Task: estimate the r2SCAN result for ScCo2Zn10 in Cmcm, No. 63.
Answer: volume 14.1 Å³/atom

Task: estimate the r2SCAN result for CaRh2O6 in P-31m.
Answer: shear modulus 47.0 GPa, Young's modulus 123 GPa, Poisson ratio 0.31, density 4.99 g/cm³, hydrostatic bulk modulus 96.8 GPa and universal anisotropy index 0.73

Q: What does r2SCAN give for BaMg2Au2Ga2 in R-3m, No. 166?
A: The colour CIELAB (L*) is 76, the colour CIELAB (a*) is 3, the colour CIELAB (b*) is 6 and the colour CIELAB (C*) is 7.

Q: What does r2SCAN give for Ba2Au12Al7 in P-6, No. 174?
A: The resistivity times mean free path along worst axis is 32.7 ×10⁻¹⁶ Ω m².

Q: What does r2SCAN give for CsLuW2O8 in P2/c, No. 13?
A: The elastic constant (C46) is 1.9 GPa.

Q: What does r²SCAN+rVV10 give for C15H6CuN7S in Pmn21?
A: The volume is 12.1 Å³/atom.

Q: What does HSE06 give for Rb3Tl3MgCl8 in R-3m, No. 166?
A: The computed band gap is 4.80 eV.

Task: estimate the HSE06 result for RbPbCuF6 in Imma, No. 74.
Answer: computed band gap 1.53 eV

Q: What does r2SCAN give for FrIF4 in I4/mcm, No. 140?
A: The energy above hull is 0.0 meV/atom, the density is 4.67 g/cm³ and the formation energy with spin-orbit coupling is -2.020 eV/atom.

Task: estimate the r2SCAN result for Mg4Zn7 in C2/m, No. 12.
Answer: electrons per atom (filled shells, Zn 3d) 10 and band centre from the Fermi level (filled shells, Zn 3d) -7.96 eV

Q: What does r2SCAN give for YNi3B2 in P6/mmm, No. 191?
A: The plasma frequency is 5.19 eV, the rms Fermi velocity is 4.15 ×10⁵ m/s, the resistivity times mean free path is 9.07 ×10⁻¹⁶ Ω m², the lowest plasma frequency is 4.50 eV, the highest plasma frequency is 6.35 eV and the resistivity times mean free path along best axis is 7.67 ×10⁻¹⁶ Ω m².

Q: What does HSE06 give for C13H9AlBCl6N in P-1, No. 2?
A: The computed band gap is 2.52 eV.

Q: What does r2SCAN give for Sc3ZrNi2 in Pmc21?
A: The states at the Fermi level per eV per atom of its element (Sc 3d) is 0.92, the states at the Fermi level per eV per atom of its element (Zr 4d) is 0.99 and the states at the Fermi level per eV per atom of its element (Ni 3d) is 0.35.

Q: What does r2SCAN give for Pd8CuAs2 in Cm?
A: The mean Bader charge (Pd) is -0.09 e, the mean Bader charge (Cu) is 0.26 e and the mean Bader charge (As) is 0.24 e.

Q: What does r2SCAN give for LaCoSb2 in I4/mmm, No. 139?
A: The states at the Fermi level per eV per atom of its element (La 5d) is 0.24, the states at the Fermi level per eV per atom of its element (La 4f) is 0.091, the states at the Fermi level per eV per atom of its element (Co 3d) is 0.51, the states at the Fermi level per eV per atom of its element (Sb 5s) is 0.022 and the states at the Fermi level per eV per atom of its element (Sb 5p) is 0.25.

Q: What does r²SCAN+U+rVV10 give for LiMnInI4 in P21/m, No. 11?
A: The band centre from the valence band top (filled shells, I 5p) is -1.88 eV.

Task: estimate the HSE06 result for BaSr2Cu3O6 in P4/mmm.
Answer: computed band gap 0.00 eV

Task: estimate the r2SCAN result for Li2P2Se6 in C2/m, No. 12.
Answer: electron density of states mass 2.4 m_e, effective density of conduction states at 300 K 9.2e+19 per cm³, distance to the next conduction band 0.73 eV, hole mass 0.91 m_e, hole density of states mass 1.4 m_e and effective density of valence states at 300 K 4.1e+19 per cm³

Q: What does r2SCAN give for La3Pt2Au4 in C2/m, No. 12?
A: The mean Bader charge (La) is 1.67 e, the mean Bader charge (Pt) is -1.07 e and the mean Bader charge (Au) is -0.72 e.

Task: estimate the r²SCAN shifted to the HSE06 gap result for MgSnSe2 in R-3m, No. 166.
Answer: computed onset above band gap 0.78 eV, onset of direct absorption at 10 per μm 2.29 eV, direct absorption at 589 nm 7.6 per μm and efficiency of an ideal solar cell 0.5 μm thick by direct absorption 15.5 %

Q: What does r2SCAN give for SrCa2Pd6PtB2 in R-3m, No. 166?
A: The interband ε2 (3 eV) is 8.4 and the interband ε2 (5 eV) is 5.6.

Task: estimate the r2SCAN result for PbPa2O7 in R-3m, No. 166.
Answer: electron mass (in the ab plane) 0.94 m_e

Q: What does r2SCAN give for La3Cu2Ag in P4/mmm, No. 123?
A: The volume is 25.4 Å³/atom.

Task: estimate the r2SCAN result for ZnScGaO4 in Imma, No. 74.
Answer: quadrupole coupling size (Sc) 12.2 MHz, highest NQR line (Sc) 2.39 MHz, field gradient Vzz (Ga) 1.00 ×10²¹ V/m², field gradient's asymmetry (Ga) 0.04, quadrupole coupling size (Ga) 4.15 MHz and highest NQR line (Ga) 2.08 MHz